Simulation summary

P2S6Zn2 [C2/m, No. 12] / r²SCAN+rVV10 / hole mass in the heaviest direction: 5.71 mₑ / holes' distance to the next band at their edge: 0.74 eV / electrons' least distance to the next band, among the states near their edge: 1.14 eV / holes' least distance to the next band, among the states near their edge: 0.40 eV / mean hole mass within the layers: 0.53 mₑ
ferroelectric LiNbO3 [R3c, No. 161] / HSE06 / calculated least direct gap: 5.16 eV / density: 4.66 g/cm³ / energy above competing phases: -27 meV/atom; vs experiment: smallest direct gap 3.9 eV (single crystal, 298 K, direct transition), density 4.64 g/cm³ (trigonal, X-ray density)
ordered Mg0.5Hg0.5O [R-3m, No. 166] / HSE06 / calculated band gap: 3.3 eV
CaPt2Zn2 [I4/mmm] / phonons alone in r²SCAN, at 300 K / mean free path of electrons at 300 K in r2SCAN: 13.7 nm
CsCl-type ClNa / r²SCAN+rVV10 / magnetic moment: 0.0 μB per atom
Cs2Ni3S4 [Fmmm, No. 69] / r²SCAN, of the electrons alone, at long wavelengths / refractive index: 2.470 / birefringence: 0.686
TiZnAl2 [I-4m2] / r2SCAN / density: 4.51 g/cm³ / cohesive energy: 3.62 eV/atom / states at Fermi level: 0.58 per eV per atom
AsLaO4 [I4_1/a, No. 88] / r2SCAN / static dielectric constant: 14
Pd2Te [Fm-3m, No. 225] / r2SCAN / formation energy: -0.2 eV per atom
TaRh2B2 [Cc] / r2SCAN / root-mean-square Fermi velocity: 2.47 10⁵ m/s
Pb3Po2Se [P-3m1], start: r²SCAN / G0W0@r²SCAN / least direct gap by G0W0 from r2SCAN: 0.77 eV / excess of the least direct gap over the band gap by G0W0 from r2SCAN: 0.02 eV
O5SnTi2 [P2_1/c, No. 14] / r²SCAN with independent particles and HSE06's gap, at long wavelengths / long-wave birefringence by independent particles: 0.036 / long-wave refractive index by independent particles: 2.40